DFT results

Formula, System, Method, Remark, "Lower bound on log10 of the ratio of uptake rates, Mo(110) to SiO2, at 150 °C", "Lower bound on log10 of the ratio of uptake rates, Mo(110) to SiO2, at 250 °C", "Lower bound on log10 of the ratio of uptake rates, Mo(110) to SiO2, at 350 °C", "Orders of magnitude by which uptake on Mo(110) is faster than on SiO2 at 150 °C, upper limit", "Orders of magnitude by which uptake on Mo(110) is faster than on SiO2 at 250 °C, upper limit", "Orders of magnitude by which uptake on Mo(110) is faster than on SiO2 at 350 °C, upper limit"
"bare molybdenum(110) versus amorphous SiO2, OH coverage 4.1 nm⁻²", "initial uptake of tricarbonyl(cycloheptatriene)molybdenum after the inhibitor 3-hexyne (100 Pa; a layer with a one-molecule gap in each cell wherever it stays), precursor at 10 Pa", transition-state theory on optB88-vdW//r2SCAN+rVV10 (no better than guessing on published processes), "r2SCAN+rVV10 missed its lab check on sticking probabilities; first steps on ideal surfaces, not a film's selectivity; one patch of a glass that a learned potential made; the limits are for a further step that takes 1 s or no time; the slab has a lower form; this approach missed its lab check on selectivity; uptake on Mo(110) is rough; uptake on SiO2 may be too low", 0.0, 2.8, 2.9, 3.7, 6.5, 8.0